{"compound": "As2Se2S(0001) surface", "space_group": "R-3m", "system": "Se termination above As, from the bulk band edges", "method": "r2SCAN+rVV10", "E_vac − E_CBM [eV]": 4.59}